DFT results

LDA run on CaZn2Sn [Fm-3m] (remark: doubtful) finished: average Fermi velocity = 6.576 10⁵ m/s
SOGGA run on Co-Pd compound CoPd3 [P4/mmm, no. 123] (remark: doubtful) finished: average Fermi velocity = 3.567 10⁵ m/s
PBEsol run on Zn-Y-Ga-Sn compound ZnYGaSn [Pmmm, no. 47] (remark: doubtful) finished: average Fermi velocity = 6.523 10⁵ m/s
MS-B86bl run on FeSi [Pm-3m] (remark: doubtful) finished: average Fermi velocity = 2.044 10⁵ m/s
HSE06 run on Ca-Pd compound Ca2Pd [I4/mmm, no. 139] finished: average Fermi velocity = 6.578 10⁵ m/s
PBEsol run on La2Au [P-3m1] (remark: doubtful) finished: average Fermi velocity = 3.489 10⁵ m/s
vdW-DF3-opt1 run on Ba3La [P-6m2], on the lattice of Ba3Sr (remark: doubtful) finished: average Fermi velocity = 1.959 10⁵ m/s
HSE06 run on ordered Ba0.75Ca0.25 [P4/mmm, no. 123], with the lattice vectors of Ba3Sr finished: average Fermi velocity = 2.002 10⁵ m/s
HSE06 run on Pd2AgSn [P4/mmm] (remark: doubtful) finished: average Fermi velocity = 8.310 10⁵ m/s
r2SCAN+rVV10 run on Sc2VZn [P4/mmm], on the lattice of Sc2NbZn (remark: doubtful) finished: average Fermi velocity = 2.534 10⁵ m/s
HSE06 run on Zr-Ag-Zn compound ZrAgZn2 [P4/mmm, no. 123] (remark: doubtful) finished: average Fermi velocity = 3.836 10⁵ m/s
HSE06 run on In-Bi compound InBi [P4/nmm, no. 129], biaxially strained by +1.6% in the (001) plane finished: average Fermi velocity = 7.237 10⁵ m/s, average in-plane normal stress (+ tensile, − compressive) = 0.995 GPa
r2SCAN run on TaMoW2 [Fm-3m] finished: average Fermi velocity = 8.085 10⁵ m/s, ħω_p (directional average) = 7.180 eV, bulk resistivity × MFP, directional mean = 8.777 10⁻¹⁶ Ω m²
HSE06 run on W-Ir-Cu compound W2IrCu [Cmmm, no. 65] (remark: doubtful) finished: average Fermi velocity = 6.167 10⁵ m/s
PBEsol run on Ca-Zn-La compound CaZn2La [Fm-3m, no. 225] (remark: doubtful) finished: average Fermi velocity = 4.421 10⁵ m/s
PBEsol+D3(BJ) run on BaAgC2 [P4/mmm] (remark: doubtful) finished: average Fermi velocity = 2.430 10⁵ m/s